First-principles data

Compound; System; Functional; Remark; Result
clean ruthenium (0001) surface; "reaction [C5H14NSi]* + Ru(acac)2(CO)2 → acac* + [C5H14NSi]Ru(acac)(CO)2* (Ru(acac)2(CO)2 = bis(acetylacetonato)dicarbonylruthenium) at a full inhibitor layer of (dimethylamino)trimethylsilane (bound by SiMe3(NMe2) → SiC5H14N* + ½ H2; 1.9 per nm²), 10 Pa gas pressure, 1.57 nm² cell"; transition-state theory on rev-vdW-DF2//r2SCAN+rVV10; "not checked against measurements; from a constrained structure, not a true saddle; with estimated vibrations"; base-10 logarithm of the unimolecular rate constant from the adsorbed state in s⁻¹ at 250 °C -30.5
dried amorphous SiO2, with strained, exposed Si and 1.4 free OH per nm²; "reaction [C6H5N]H* + MoO2Cl2 → [C6H5N]MoO2Cl* + HCl at a full inhibitor layer of aniline (bound by aniline → C6H6N* + H*; 1.4 per nm²), less one molecule per cell,, 1.45 nm² cell, gas at 10 Pa"; transition-state theory on rev-vdW-DF2//r2SCAN+rVV10; "not checked against measurements; one patch of a glass that a learned potential made; the slab has a lower form; with estimated vibrations"; base-10 logarithm of the unimolecular rate constant from the adsorbed state in s⁻¹ at 400 °C 3.0